DFT results

Task: estimate the hybrid DFT (HSE06) result for ZnSn₂Cl₆ (R3).
Answer: theoretical least direct gap 4.60 eV

Q: What does DFT (PBE) give for ThCo2Si2 (I4/mmm)?
A: The largest atomic moment is 0.55 μB, the magnetisation is 0.16 T, the size of the spin polarisation at Fermi level is 33 % and the lead of parallel spins over the best other order is 9 meV per magnetic atom.

Q: What does DFT (PBE) give for YSc₅Ni₂ (Amm2)?
A: The density is 4.13 g/cm³, the energy above competing phases is 40 meV/atom, the cohesive energy is 4.53 eV/atom and the states at Fermi level is 1.61 per eV per atom.

Task: estimate the r2SCAN+rVV10 result for MnVO₃ (R3̄).
Answer: largest atomic moment 3.89 μB and magnetisation 0.00 T